## Pd₅Co (space group Cmmm), at 7.5 GPa
BLYP results
D(E) averaged from about 0.2 eV below to about 0.2 eV above E_F: 1.406 states/eV per atom
spin polarization near E_F: -56.31 %
max. atomic spin moment m_s: 2.108 μ_B

## Mn2CrGeS6 (space group R3), +4.5% uniaxial strain along [0001], other dimensions held
optB88-vdW results
D(E) averaged from about 0.2 eV below to about 0.2 eV above E_F: 0.594 states/eV per atom
spin polarization near E_F: -62.76 %
max. atomic spin moment m_s: 2.569 μ_B

## Pt₂PdTi₃Si₃ (space group P3m1)
rMS-RPBEl results
remark: doubtful: the average over energy may be far from the value at the Fermi level itself, and can even change the other way
D(E) averaged from about 0.2 eV below to about 0.2 eV above E_F: 0.534 states/eV per atom

## GaPtMo (space group Cmmm)
LDA results
D(E) averaged from about 0.2 eV below to about 0.2 eV above E_F: 0.585 states/eV per atom

## OsCr₂ (space group Fd3̄m)
WC results
D(E) averaged from about 0.2 eV below to about 0.2 eV above E_F: 0.759 states/eV per atom

## CrTi₂ (space group I4/mmm), -3% biaxial strain in the (001) plane
TASK results
D(E) averaged from about 0.2 eV below to about 0.2 eV above E_F: 1.462 states/eV per atom
mean carrier speed at the Fermi energy: 2.669 10⁵ m/s

## PdRuSi₄ (space group R3̄m)
HSE03 results
D(E) averaged from about 0.2 eV below to about 0.2 eV above E_F: 0.315 states/eV per atom

## CrCo8 (space group I4/mmm), +2.4% uniaxial strain along [100]
PBEsol results
remark: doubtful
D(E) averaged from about 0.2 eV below to about 0.2 eV above E_F: 1.251 states/eV per atom
spin polarization near E_F: -57.89 %
max. atomic spin moment m_s: 1.649 μ_B
E(ε) − E(0): 5.634 meV per atom
σ (uniaxial, tension positive): 7.020 GPa

## IrSrGe₃ (space group I4mm), +1.5% uniaxial strain along [110]
PBEsol results
D(E) averaged from about 0.2 eV below to about 0.2 eV above E_F: 0.336 states/eV per atom
E(ε) − E(0): 1.379 meV per atom
σ (uniaxial, tension positive): 1.504 GPa

## Nb5W4Co (space group P4/mmm), +3% biaxial strain in the (100) plane, other dimensions held
r²SCAN results
remark: not the ground state; doubtful
D(E) averaged from about 0.2 eV below to about 0.2 eV above E_F: 0.732 states/eV per atom
E(ε) − E(0): 45.89 meV per atom
mean in-plane normal stress in the tension-positive convention: 13.91 GPa

## ZrSeTe (space group P6₃mc)
TM results
D(E) averaged from about 0.2 eV below to about 0.2 eV above E_F: 0.216 states/eV per atom

## Mg₃Ti₄ (space group I4/mmm)
PBEsol results
D(E) averaged from about 0.2 eV below to about 0.2 eV above E_F: 0.589 states/eV per atom

## Pd₇V (space group I4/mmm), +3% biaxial strain in the (110) plane, other dimensions held
r²SCAN results
remark: doubtful: the average over energy may be far from the value at the Fermi level itself, and can even change the other way
D(E) averaged from about 0.2 eV below to about 0.2 eV above E_F: 0.952 states/eV per atom

## CuVTi (space group Cmmm), on the lattice of HfTiCu
optB88-vdW results
D(E) averaged from about 0.2 eV below to about 0.2 eV above E_F: 1.385 states/eV per atom
spin polarization near E_F: 29.87 %
max. atomic spin moment m_s: 0.941 μ_B

## TiPd5Si (space group P4/mmm)
LDA+SOC results
D(E) averaged from about 0.2 eV below to about 0.2 eV above E_F: 0.469 states/eV per atom

## Ti₂Fe₂Rh₂SiAl (space group P4̄m2), on the lattice of Ti2Fe2Rh2GaAl
BEEF-vdW results
D(E) averaged from about 0.2 eV below to about 0.2 eV above E_F: 0.488 states/eV per atom
spin polarization near E_F: 93.17 %
max. atomic spin moment m_s: 0.627 μ_B

## PbZn₂Au (space group P4/mmm)
AM05 results
D(E) averaged from about 0.2 eV below to about 0.2 eV above E_F: 0.370 states/eV per atom
mean carrier speed at the Fermi energy: 10.17 10⁵ m/s

## Ga₇Pt₂Sc (space group I4/mmm), -1.2% biaxial strain in the (110) plane
r²SCAN results
D(E) averaged from about 0.2 eV below to about 0.2 eV above E_F: 0.258 states/eV per atom
mean in-plane normal stress in the tension-positive convention: -1.800 GPa

## HfZrTi2Ni2Ru2 (space group P-4m2)
PBEsol results
D(E) averaged from about 0.2 eV below to about 0.2 eV above E_F: 0.964 states/eV per atom
Hill-averaged shear modulus G_H: 41.27 GPa
VRH-averaged elastic modulus E: 115.3 GPa
elastic stiffness c11: 255.9 GPa
elastic stiffness c12: 133.4 GPa
elastic stiffness c13: 171.9 GPa

## AgNi2VS4 (space group P-42m), +1% biaxial strain in the (001) plane
PBEsol results
remark: doubtful: the average over energy may be far from the value at the Fermi level itself, and can even change the other way
D(E) averaged from about 0.2 eV below to about 0.2 eV above E_F: 0.800 states/eV per atom

## Ag2GeSiTe4 (space group Fmm2), -1% uniaxial strain along [001]
PBEsol results
D(E) averaged from about 0.2 eV below to about 0.2 eV above E_F: 0.062 states/eV per atom
E(ε) − E(0): 0.221 meV per atom
σ (uniaxial, tension positive): -0.215 GPa

## FeCrH (space group Pmma)
optB88-vdW results
D(E) averaged from about 0.2 eV below to about 0.2 eV above E_F: 0.814 states/eV per atom

## hcp cadmium (space group P6₃/mmc), at 4.5 GPa
PBEsol results
D(E) averaged from about 0.2 eV below to about 0.2 eV above E_F: 0.240 states/eV per atom

## In₂La₂ZnMg (space group Immm)
r2SCAN+SOC results
D(E) averaged from about 0.2 eV below to about 0.2 eV above E_F: 0.874 states/eV per atom